Calculated properties

When Ni2SiO4 (space group Fd-3m) is calculated with optB86b-vdW, the a-axis lattice constant is 8.071 Å. Experiment gives Ni2SiO4 (Fd-3m) a = 8.044 Å (spinel, single crystal, single-crystal X-ray diffraction).

We ran r2SCAN0 on monoclinic CdCsInTe3 (space group C2/c) and found that its calculated smallest direct band-gap energy Eg,dir is 2.99 eV. In the lab, it shows a band gap of 1.78 eV (direct).

We ran revPBE+D3 on C16 Zr2Ni (space group I4/mcm) and found that its a-axis lattice constant is 6.402 Å and its c-axis length is 5.108 Å. Measurements on it find a = 6.49, c = 5.252 Å.

When hexagonal AsClHg3S4 (space group P63mc) is calculated with revTPSS, the mean atomic volume is 25.0 Å^3/atom.